First-principles data

Ba6Ti7Ta9O42 (space group P3), wavelength: 633, thickness: 10 by r2SCAN -> a* (+ red, − green) 0.00, b* (yellowness/blueness) -3, C*_ab 3, planar-surface α_s 86 %, luminous transmittance in daylight (10 nm film) 93 %, width of the photon-energy range with indefinite permittivity 0.00 eV
NaHf3S6 (space group C2/m), wavelength: 633, thickness: 10 by r2SCAN+rVV10 -> a* (+ red, − green) 1, b* (yellowness/blueness) -18, C*_ab 18, planar-surface α_s 71 %, luminous transmittance in daylight (10 nm film) 86 %, width of the photon-energy range with indefinite permittivity 0.78 eV